Simulation summary

* ordered Hf0.5Zr0.5O2 (Pc), C-Si pair (C_O–Si_Hf), polar orthorhombic phase, Hf and Zr in alternate (001) planes, charge +1, spin 1/2, on the O site with 2 Hf and 1 Zr at a mean 2.11 Å, about C1 symmetry, nucleus: C with 1 O at 1.44 Å, 1 Si at 1.85 Å and 1 Zr at 2.45 Å, part of the defect and with the most spin: DFT-HSE06 ¹³C hyperfine tensor eigenvalue with the smallest absolute value 31.3 MHz, A(¹³C) principal value (second largest in magnitude) 35.8 MHz, ¹³C hyperfine principal value A_zz (largest in magnitude) 242 MHz, core contribution to A_iso(¹³C) -79.9 MHz
* HfO2, Hf recoil, monoclinic P2_1/c baddeleyite structure with a < b < c and β = 99°, CN = 7 (O), 192-atom cell, 0 K, knock-on direction [0.39 -0.19 -1], 57° off aiming at a bonded neighbour, line of flight 1.2 Å from the O atom 3.5 Å in front: r2SCAN molecular dynamics max. KE of any other atom (E_PKA = 11.9 eV) 0.9 eV, max. KE of any other atom (E_PKA = 14.3 eV) 1.4 eV, max. KE of any other atom (E_PKA = 17.2 eV) 1.9 eV, max. KE of any other atom (E_PKA = 20.6 eV) 2.5 eV, max. KE of any other atom (E_PKA = 24.8 eV) 3.2 eV, max. KE of any other atom (E_PKA = 29.7 eV) 3.8 eV
* am-Ga2O3, O atom (bonded to 3 Ga; 2.25 Å from the defect) at an O vacancy (charge +2; the missing O was bonded to 3 Ga; nearest metals Ga at 1.9 Å, Ga at 2.2 Å, Ga at 2.9 Å, Ga at 3.0 Å and Ga at 3.2 Å): DFT-r2SCAN (remark: such values missed their lab check; a learned potential made the glass; includes a lasting rearrangement of the glass) C_Q(¹⁷O) 5.80 MHz, η_Q 0.36
* chlorinated rutile TiO2(110), with 2.6 terminal Cl and 2.6 bridging Cl per nm², O atom (bonded to Ru; one of 2 alike) of intact adsorbed RuO4, adsorbate coverage of 0.87 per nm²: r2SCAN ΔSCF on r2SCAN+rVV10 geometries (remark: its lab check passed, but had no case like this) initial-state component of the O 1s binding energy shift with respect to the substrate line 2.21 eV